Computed values

compound  symmetry  method  result
La<sub>2</sub>ZnAl<sub>7</sub>  P-4m2  r²SCAN  volume 20.9 Å³ per atom
La<sub>2</sub>Pd<sub>3</sub>AuP<sub>4</sub>  P-4m2  r²SCAN  interband ε2 (3 eV) 12; interband ε2 (5 eV) 7.6
AgCu<sub>2</sub>SbSe<sub>4</sub>  I-42m  r²SCAN  formation energy -0.21 eV per atom
La<sub>3</sub>Au<sub>4</sub>Al<sub>2</sub>  C2/m  r²SCAN  states at Fermi level with spin-orbit coupling 0.74 per eV per atom